Computed values

With PET-OMAD-S (machine-learned potential), we obtain for NbSrNO2 (Ima2, no. 46) (remark: without LO-TO splitting) an ω_max(Γ) of 943 cm^-1.